Simulation summary

reaction Ru(cymene)(tmm)* → Ru(cyclo[C(CH(CH3)2)CHCHC(CH2)CHCH])(tmm)* + H* on Ru(0001) precovered with 7.5 CO per nm², 1.59 nm² cell, cymene: p-cymene, tmm: trimethylenemethane | optB88-vdW//rev-vdW-DF2 (remark: the same calculation in rev-vdW-DF2 missed its lab check on clean surfaces' barriers) | E_a from the adsorbed reactant: 0.82 eV | ΔE_TS relative to the clean surface (gas-phase reference for both): 0.31 eV